DFT results

DFT (LDA) predicts that Zr4As3O (space group Cmmm, no. 65) has a mean density of states in a window of roughly ±0.2 eV centred on EF of 0.472 states/eV per atom. DFT (r2SCAN) gives CrRu2Rh6 (space group C2/m, no. 12) (+2.4% biaxial strain in (001), no Poisson relaxation) a mean density of states in a window of roughly ±0.2 eV centred on EF of 1.138 states/eV per atom and an average in-plane stress (tensile positive) of 14.14 GPa. r2SCAN+rVV10 predicts that ScPd6Si2 (space group P-62m, no. 189) has a mean density of states in a window of roughly ±0.2 eV centred on EF of 0.223 states/eV per atom. hybrid DFT (HSE06) predicts that Co2Au2CuSb (space group P-6m2, no. 187) has a mean density of states in a window of roughly ±0.2 eV centred on EF of 0.217 states/eV per atom, a near-EF spin polarization of -27.60 % and a largest local magnetic moment (spin contribution) of 1.992 μB. AM05 predicts that MgSc2N (space group P63/mmc, no. 194) (+3% (0001) biaxial strain) has a mean density of states in a window of roughly ±0.2 eV centred on EF of 1.013 states/eV per atom. DFT (PBEsol) predicts that Ca3MgSi6 (space group Pm, no. 6) has a mean density of states in a window of roughly ±0.2 eV centred on EF of 0.199 states/eV per atom. DFT (LDA) gives alpha′-Ag3In (space group Pm-3m) (+3.6% uniaxial strain along [111], other dimensions held) a mean density of states in a window of roughly ±0.2 eV centred on EF of 0.311 states/eV per atom, a mean Fermi velocity ⟨vF⟩ of 12.00 10⁵ m/s, an E(ε) − E(0) of 12.62 meV atom⁻¹ and a σ_uniaxial (tensile > 0) of 5.939 GPa. r2SCAN+rVV10 gives CaLaNi2Si4 (space group Amm2) a mean density of states in a window of roughly ±0.2 eV centred on EF of 0.389 states/eV per atom.